Calculated properties

V2CoIrSi2 in P-4m2, +1% uniaxial strain along [110]
functional: PET-MAD-S 1.6 (machine-learned potential)
V/N: 14 Å³ per atom

CdHg$_{2}$S$_{2}$Se in #160, -0.75% (0001) biaxial strain
functional: HSE06
calculated bandgap energy: 0.6 eV

CaPbP$_{2}$O$_{8}$ in #15
functional: r2SCAN
remark: doubtful: it includes the strain energy of another functional's geometry
formation energy: -2.4 eV atom⁻¹

Ba2Fe2OSe2H2 in I4/mmm
functional: PBEsol
DOS within ~0.2 eV of E$_{F}$: 0.407 states/eV per atom
spin polarization ratio near the Fermi energy: -54.78 %
shear modulus (VRH average): 31.99 GPa
aggregate Young's modulus Y (VRH): 81.18 GPa
elastic stiffness constant C$_{11}$: 114.2 GPa
elastic stiffness constant C$_{12}$: 59.99 GPa

MnCo$_{6}$Ga$_{6}$ in #71
functional: PET-OMat-S (machine-learned potential)
min. optical phonon freq. at Γ (imag. as negative): 42.52 1/cm

Sc$_{2}$Si$_{4}$O$_{11}$ in #2
functional: SevenNet-l3i5+D3(BJ) (machine-learned potential)
min. optical phonon freq. at Γ (imag. as negative): -132.5 1/cm

CuPt-ordered Ga$_{2}$PAs, at 1 GPa
functional: PBEsol
min. optical phonon freq. at Γ (imag. as negative): 66.10 1/cm

MgAgAs-type ErNiSb
functional: MS1
net spin moment: 1.0 μB per atom

Ba3NiO4 in R-3c, +1% biaxial strain in the (0001) plane
functional: HLE16
largest atomic spin magnetic moment: 1.239 μB

stannite Cu$_{2}$CdSnTe$_{4}$, -1.5% uniaxial deformation along [100]
functional: SOGGA
energy relative to the unstrained structure: 0.700 meV per atom
stress along the uniaxial loading direction (positive for tension): -0.481 GPa

C6Cl4S4 in P21/c, +2.4% uniaxial strain along [001]
functional: HSE06+D3(BJ)
calculated bandgap energy: 2.0 eV

Hg$_{4}$P$_{2}$BrCl in #82
functional: HSE12s
calculated lowest direct band-gap energy E$_{dir}$: 1.656 eV